Calculations on Ag on Si's site in TaSi2 in P6222 with RPBE on r2SCAN geometries (remark: not checked against measurements) yield a solution energy of Ag relative to bulk Ag and bulk Si of 1.87 eV. With r2SCAN on r2SCAN+rVV10 geometries, we obtain for one Cl2 molecule in low-density amorphous SiO2 (at one cell's lowest site, centred 3.65 Å from the nearest atom of the undisturbed glass, closest contact Cl to O 2.79 Å) (remark: not checked against measurements; the glass is a bond-switching model) an incorporation energy relative to the isolated gas species (negative if bound) of -0.25 eV.